According to GGA-PBEsol, tetragonal YRuPO in P4/nmm has a theoretical band gap of 0.00 eV.
According to HSE, CdZnPb2Bi4 in I-4 has a theoretical band gap of 0.00 eV.
At the HSE level, LiAuP2 in C2/m shows a theoretical band gap of 0.76 eV.
At the HISS+SOC level, In6AlAs6Sb in R3m (at 2 GPa) shows a theoretical band gap of 0.20 eV.
According to r²SCAN, cubic Sc4Au4SnGe3 in P-43m has a theoretical band gap of 0.34 eV.
At the HSE12 level, trigonal Cu2ZrP2 in P-3m1 shows a theoretical band gap of 0.00 eV.
According to GGA-PBEsol, spinel cadmium indium oxide in Fd-3m has a theoretical band gap of 0.97 eV.
According to HSE, tetragonal Hf2Ir in I4/mmm has a theoretical band gap of 0.00 eV.
At the GGA-PBEsol level, monoclinic Cs2KInBr2Cl2 in P2/m shows a theoretical band gap of 3.02 eV.
At the GGA-PBEsol level, rhombohedral Ni2PtAg3Bi6 in R-3 (+1% isotropic strain within the (0001) plane) shows a theoretical band gap of 0.00 eV.
At the HSE level, tetragonal CsRbCd2P2 in P4mm (+1.6% isotropic strain within the (001) plane) shows a theoretical band gap of 1.10 eV.
According to B3PW91, monoclinic NaCu2Ag3Cl6 in C2 has a theoretical band gap of 2.68 eV.
At the WC level, rhombohedral La3Au3Bi2SbH3 in R3 shows a theoretical band gap of 0.26 eV.
According to DSH, rhombohedral SrBaNH in R3m has a theoretical band gap of 3.13 eV.
At the HSE level, Cu2GeSSe2 in Cmc21 (+1.2% biaxial strain in the (010) plane) shows a theoretical band gap of 1.01 eV.
According to HSE, orthorhombic ScSeF in Pnma (cell parameters taken from YSeF) has a theoretical band gap of 2.73 eV.
At the HSE level, trigonal ScGaAlN3 in P3m1 (uniaxial strain ε = +1% along [1-100]) shows a theoretical band gap of 2.51 eV.
According to HSE, monoclinic Ta2VCN2 in Cm (cell parameters taken from Ta2NbCN2) has a theoretical band gap of 0.00 eV.
According to evGW0@r2SCAN, CaY2SnO6 in R3 (+4.5% biaxial strain in the (10-10) plane) has a theoretical band gap of 5.40 eV.
At the GGA-PBEsol level, B19 TiPd in Pmma (under +3.38% shear between [001] and [100]) shows a theoretical band gap of 0.00 eV.
At the PBEsol+DMFT level, tetragonal HfNbAg in P4/nmm shows a theoretical band gap of 0.00 eV.
According to HSE, orthorhombic TaPd2 in Immm (-0.75% isotropic strain within the (100) plane) has a theoretical band gap of 0.00 eV.
As measured, NbC (NaCl type, Fm-3m) has a band gap of 0 eV (a metal, no gap). At the HSE level, orthorhombic columbium carbide (NbC) in Cmcm shows a theoretical band gap of 0.00 eV.
At the PBE0 level, orthorhombic YGaAl3N5 in Imm2 (+1.5% isotropic strain within the (100) plane) shows a theoretical band gap of 3.80 eV.
According to HSE, Ag2CuSiTe4 in I-42m has a theoretical band gap of 0.00 eV.
According to HISS, tetragonal MgAg2SiTe4 in I-4 has a theoretical band gap of 2.24 eV.
As measured, In0.5Al0.5N (alloy, wurtzite, P63mc) has an optical gap of 2.56 eV (film, sputtered on sapphire, degenerate n-type 10^20-10^21 cm-3, Burstein-Moss shifted). According to WC, rhombohedral ordered In0.5Al0.5N in R3m has a theoretical band gap of 0.75 eV.
At the PBEsol+DMFT level, cubic Ag2LiRhH6 in Fm-3m shows a theoretical band gap of 2.05 eV.
According to B3PW91, monoclinic Cd2HgZnSe4 in Cm has a theoretical band gap of 1.39 eV.
At the HISS level, monoclinic Mg2Cd4S3Se3 in Cm (cell parameters taken from Mg2Pb4S3Se3) shows a theoretical band gap of 1.81 eV.
According to GGA-PBEsol, monoclinic Sc3Bi2Te in C2/m (remark: doubtful: it relaxed to a cell whose proportions differ from the given one's by over 8%) has a theoretical band gap of 0.00 eV.
At the mBEEF level, trigonal TiSnPtTe6 in P3m1 shows a theoretical band gap of 0.00 eV.